Crystal, System, Theory, Remark, Shortest bond from adsorbate Si to surface Mo [Å], Shortest bond from adsorbate H to surface Mo [Å], Longest Si-H bond length within the adsorbate [Å], Si-Si bond length within the adsorbate [Å]
SiH3SiH2 adsorbed on Mo(110) precovered with 10.7 O per nm², 1.12 nm² cell, rev-vdW-DF2, "the layer rearranges into a higher form than its reference, and a lower one may exist; an adsorbed state may be short-lived; the layer has a lower arrangement that the search missed", 2.53, 1.90, 1.61, 2.61